Calculated properties

- slab of Si$_{0.5}$Ge$_{0.5}$(100)-(2×1) with each dimer atom capped by a single H and HCl subsequently added at an areal density of 0.8 nm⁻², recoil ejection of GeH2 from the surface, kick along the outward normal to the group GeH2 as a whole, which has 1 Ge-Si and 1 Ge-Ge bonds to the surface and whose Ge lies 1.76 Å below the highest atom, 1.22 nm² cell at 0 K, one trajectory after a recoil of 5.417 eV: r2SCAN molecular dynamics rise in potential energy 13.99 fs into the simulation 0.73 eV, rise in potential energy 31.59 fs into the simulation 2.15 eV, rise in potential energy 51.39 fs into the simulation 3.38 eV, rise in potential energy 82.85 fs into the simulation 4.14 eV, rise in potential energy 142.75 fs into the simulation 4.52 eV
- F-passivated Si(111) (one F per top-layer Si), recoil ejection of SiF from the surface, individual trajectory after a 7.628 eV surface-normal kick toward the vacuum on SiF as a whole, linked to the slab by 3 Si–Si bonds, its Si located 1.61 Å below the uppermost atom, 1.15 nm² cell at 0 K: r2SCAN molecular dynamics rise in potential energy 9.45 fs into the simulation 0.91 eV, rise in potential energy 20.08 fs into the simulation 2.82 eV, rise in potential energy 33.76 fs into the simulation 4.60 eV, rise in potential energy 50.28 fs into the simulation 5.17 eV, rise in potential energy 68.81 fs into the simulation 5.57 eV, rise in potential energy 91.69 fs into the simulation 6.39 eV
- clean W(100), one impact of a neutral 15 eV He atom, incident at 90° to the surface plane, undeflected path 1.86 Å from one W and 1.99 Å from a second, both in the topmost layer, target temperature 0 K, depth increasing inward from the highest host atom: r2SCAN molecular dynamics (remark: one trajectory, not a mean) rise in potential energy 17.4 fs into the simulation 8.33 eV, rise in potential energy 20.8 fs into the simulation 8.33 eV, rise in potential energy 22.8 fs into the simulation 14.08 eV, rise in potential energy 30.5 fs into the simulation 9.26 eV, rise in potential energy 41.7 fs into the simulation 3.18 eV, rise in potential energy 50.5 fs into the simulation 2.05 eV
- pristine (10-10) facet of AlN, recoil ejection of N from the surface, N atom 0.84 Å below the topmost atom, with 4 N-Al bonds to the surface, 12.51 eV recoil along the outward surface normal, 0.93 nm² cell, 0 K, single trajectory: r2SCAN molecular dynamics rise in potential energy 43.17 fs into the simulation 9.93 eV, rise in potential energy 56.76 fs into the simulation 10.85 eV, rise in potential energy 72.92 fs into the simulation 11.25 eV
- clean Pt(111), one impact of a neutral 6.8 eV Xe atom, target at 0 K, bombarded at 45° to the normal, line of incidence 0.44 and 1.89 Å from two Pt atoms in the top surface plane, depth zero at the highest host atom, negative on the vacuum side: r2SCAN molecular dynamics (remark: one trajectory, not a mean) rise in potential energy 1.3 fs into the simulation -0.07 eV, rise in potential energy 24 fs into the simulation -0.11 eV, rise in potential energy 44.4 fs into the simulation -0.11 eV, rise in potential energy 64.8 fs into the simulation 0.04 eV, rise in potential energy 85.8 fs into the simulation 0.76 eV, rise in potential energy 108.8 fs into the simulation 1.90 eV
- clean Cu(111), one impact of a neutral 50 eV Ar atom, launched straight down at a 0 K slab, toward a spot 0.1 Å from the highest Cu atom, on a line 0.10 Å from a top Cu and 1.36 Å from another Cu 2.1 Å below the top, depths counted down from the highest host atom, negative values lying above it: r2SCAN molecular dynamics (remark: one trajectory, not a mean) rise in potential energy 31.4 fs into the simulation 12.29 eV, rise in potential energy 44.1 fs into the simulation 10.66 eV, rise in potential energy 58.1 fs into the simulation 21.08 eV, rise in potential energy 70.9 fs into the simulation 18.80 eV, rise in potential energy 83.8 fs into the simulation 21.78 eV, rise in potential energy 124.9 fs into the simulation 26.92 eV
- α-quartz SiO2(0001) with 9.7 geminal silanols per nm², then modified (added HCl: 0.7 per nm²), recoil ejection of HCl from the surface, kick along the outward normal to the group HCl as a whole, which has no covalent bonds to the surface and whose Cl is outermost, 1.44 nm² cell at 0 K, one trajectory after a recoil of 0.4004 eV: r2SCAN molecular dynamics rise in potential energy 37.3 fs into the simulation 0.10 eV, rise in potential energy 83.8 fs into the simulation 0.22 eV, rise in potential energy 157.3 fs into the simulation 0.28 eV
- graphite (0001), one impact of a neutral 42 eV Ar atom, incident along the normal, aimed at a point 0.1 Å from the highest C atom, on a line that passes 0.10 Å from C at the top and 1.36 Å from C at the top, slab at 0 K, depths below the host's highest atom, negative above it: r2SCAN molecular dynamics (remark: one trajectory, not a mean) rise in potential energy 59 fs into the simulation 24.80 eV, rise in potential energy 74.6 fs into the simulation 19.93 eV, rise in potential energy 84.2 fs into the simulation 17.70 eV, rise in potential energy 94.1 fs into the simulation 17.72 eV, rise in potential energy 136.2 fs into the simulation 14.52 eV
- adsorbate-free monoclinic HfO$_{2}$(-111), one impact of a neutral 15 eV Ar atom, normal incidence, impact parameters 0.80 Å to O (1.2 Å deep) and 1.59 Å to Hf (1.2 Å deep), slab at 0 K, depth measured from the topmost host atom, positive inward: r2SCAN molecular dynamics (remark: the total energy wasn't well conserved; one trajectory, not a mean) rise in potential energy 1.3 fs into the simulation -0.03 eV, rise in potential energy 8.9 fs into the simulation -0.05 eV, rise in potential energy 16.6 fs into the simulation 0.10 eV, rise in potential energy 24.3 fs into the simulation 1.26 eV, rise in potential energy 32.9 fs into the simulation 5.75 eV, rise in potential energy 41.6 fs into the simulation 8.92 eV
- β-Si$_{3}$N$_{4}$(0001) surface with 6.0 OH/nm² and 6.0 NH/nm², recoil ejection of Si(OH) from the surface, one run with Si(OH) recoiling as a unit at an initial 22.09 eV along the outward normal, bound to the surface by 3 Si–N bonds, its Si starting 1.31 Å below the uppermost atom, 1.50 nm² supercell at 0 K: r2SCAN molecular dynamics rise in potential energy 5.58 fs into the simulation 2.30 eV, rise in potential energy 11.2 fs into the simulation 5.81 eV, rise in potential energy 17.85 fs into the simulation 9.29 eV, rise in potential energy 26.11 fs into the simulation 11.92 eV, rise in potential energy 35.83 fs into the simulation 13.96 eV, rise in potential energy 47.36 fs into the simulation 14.94 eV
- single MoS$_{2}$ sheet, one impact of a neutral 25 eV Xe atom, incident at 90° to the surface plane, undeflected path 1.44 Å from one S and 1.89 Å from a second, both in the topmost layer, target temperature 0 K, depth increasing inward from the highest host atom: r2SCAN molecular dynamics (remark: one trajectory, not a mean) rise in potential energy 308.3 fs into the simulation 10.21 eV